Within r2SCAN+rVV10, charge-compensated wurtzite AlN with 4.17% of the cation sites and 4.17% of the N sites vacant (no applied stress or strain, modeled with an Al46N46 cell) is found to have a mean Bader net atomic charge on aluminum of 2.50 e and a mean Bader net atomic charge on nitrogen of -2.50 e.

Within r2SCAN+rVV10, Sc-substituted wurtzite AlN (8.33% cation-site substitution) ((0001) film, ε_xx = ε_yy = -3%, single SQS cell (Al44Sc4N48)) is found to have a mean Bader net atomic charge on aluminum of 2.50 e, a mean Bader net atomic charge on scandium of 1.86 e and a mean Bader net atomic charge on nitrogen of -2.45 e.

Within r2SCAN+rVV10, Al0.75Sc0.25N:Zn,O (rock salt, Zn cation fraction 2.08%, O anion fraction 2.08%) (fully relaxed, single Al35Sc12ZnN47O SQS) is found to have a mean Bader net atomic charge on aluminum of 2.53 e, a mean Bader net atomic charge on scandium of 1.90 e, a mean Bader net atomic charge on zinc of 1.19 e, a mean Bader net atomic charge on nitrogen of -2.36 e and a mean Bader net atomic charge on oxygen of -1.54 e.